Formula, System, Theory, Remark, Result
"H-covered Ru(0001) (θ = 1 ML, fcc sites)", "O atom (in CH3O; bonded to C, and to 3 Ru of the surface) of reacted HCHO (turned into CH3O (with H from the slab, on Ru)), at a coverage of 0.99/nm²", RPBE ΔSCF on r2SCAN+rVV10 geometries, not checked against measurements; other products may be lower, O 1s binding energy shift relative to O bonded to C in gas-phase HCHO (work function of the adsorbate-free surface added) -3.19 eV
amorphous form of AlF3, "reaction Al(PMe3)* + 3 F* → Al vacancy + AlF3(PMe3)(g) at a top Al atom (originally bonded to 5 F), A = 1.39 nm² per surface cell", RPBE//r2SCAN+rVV10, not checked against measurements; a state may be metastable; one site of one small amorphous model, desorption energy of the etching product 1.72 eV
gas-phase dissociation Ni(acac)2 → Ni(acac) + acac, acac: acetylacetonato, PBE0-D3(BJ)//ωB97X-D3(BJ), not checked against measurements; a ground state's spin is unsure, D_0 3.74 eV
W(CH3C(CH2)(CH3)N)* → W* + CH3C(CH2)(CH3)N* on W(110), -, rev-vdW-DF2, this method missed its lab check; the saddle is mainly another motion than the bond's breaking, "intrinsic activation energy of the surface step, from the adsorbed reactant 0.15 eV"